Computed values

* lead pyroarsenate (Pb2As2O7) (space group C2, No. 5): HSE06 calculated smallest direct band-gap energy Eg,dir 3.65 eV